Computed values

formula  symmetry  theory  result
cubic magnesium telluride (MgTe)  F-43m  r2SCAN  compression modulus 37 GPa
hexagonal Zn2Ir3Ac  P6/mmm  r2SCAN  modulus of elasticity in shear 72 GPa; Young's modulus (Y) 189 GPa
Sb4Se3  Pnma  HSE06+D3  frequency of the highest optical mode at Γ calculated with the HSE06 hybrid functional, neglecting LO–TO splitting 225 cm-1; HSE06 IR intensity ratio I_max/ΣI 16 %; HSE06 IIR of the most intense line 198 km/mol per formula unit; total IR intensity per unit volume (HSE06) 6.02 km/mol per Å³
orthorhombic Ga2ZnGeN4 (110) surface  Pmn21  r2SCAN+rVV10  E_surf 1.91 J/m2